transition-state theory with Eckart tunneling on PW6B95-D3(BJ)//ωB97X-D3(BJ) run on the gas-phase abstraction Ru(EtCp)(dmpd) + F → Ru(cyclo[C(CHCH3)CHCHCHCH])(dmpd) + HF, dmpd: 2,4-dimethylpentadienyl (remark: not checked against measurements; in ωB97M-V at 300 °C it's limited by collisions, so only an upper bound; overstated, as the saddle lies below the reactants) finished: log10 of the bimolecular rate constant in cm³/(molecule·s) at 100 °C (high-pressure limit) = -9.3, log10 of the bimolecular rate constant in cm³/(molecule·s) at 200 °C (high-pressure limit) = -9.2, log10 of the bimolecular rate constant in cm³/(molecule·s) at 300 °C (high-pressure limit) = -9.2, log10 of the bimolecular rate constant in cm³/(molecule·s) at 400 °C (high-pressure limit) = -9.2
HSE06 on r²SCAN geometries run on a-Ga-Zn-O (cation ratio Ga:Zn = 1:5), Ga atom (bonded to 4 O; 3.57 Å from the defect) at an O vacancy holding one H (charge +1; as H on metal; the missing O was bonded to 1 Ga and 3 Zn; nearest metals Ga at 1.8 Å, Zn at 2.1 Å, Zn at 2.6 Å, Zn at 2.8 Å and Ga at 3.2 Å) (remark: such values missed their lab check; a learned potential made the glass; the sign means little, as η is near 1) finished: ⁷¹Ga NMR quadrupolar coupling parameter C_Q = 13.1 MHz
DFT-r2SCAN run on Mn at the Σ13 (510) symmetric tilt boundary with a [001] tilt axis in bcc molybdenum, substitutional at Mo site, 3.95 solute atoms/nm² (remark: the functionals differ on the solute's moment) finished: magnetic moment of the Mn solute = 2.66 μ_B
DD-r²SCAN run on hexagonal La₂O₃, cobalt-on-lanthanum substitution, net magnetization 3 μB (q = -1), 2 μB (q = -2), metastable geometry for q = -2 (remark: it has rearranged away from the named sites) finished: configuration coordinate displacement ΔQ for the -1/-2 transition = 6.99 amu^½ Å, ΔR_max between charge states -1 and -2 = 0.79 Å